Calculated properties

With MACE-MPA-0 (machine-learned potential), we obtain for Sr2FeCuO6 (R-3) (remark: doubtful) an elastic modulus C44 of 59.69 GPa, a Poisson's ratio from the Hill-averaged bulk and shear moduli of 0.281, a polycrystalline longitudinal sound velocity of 6.077 km/s, a transverse acoustic velocity v_T in polycrystalline form of 3.355 km/s and a θ_D from the mean sound velocity of 486.3 K. With MACE-MPA-0+D3(BJ) (machine-learned potential), we obtain for Ti2Sn3S10 (P-3m1, #164) an elastic modulus C44 of 13.80 GPa and a Poisson's ratio from the Hill-averaged bulk and shear moduli of 0.257.